[DFT-LDA] cubic OSc₄ in Pm-3m, tungsten-for-scandium substitution (12-fold site), 1/32 substitution (remark: doubtful: it includes the strain energy of another functional's geometry): substitution energy = 0.23 eV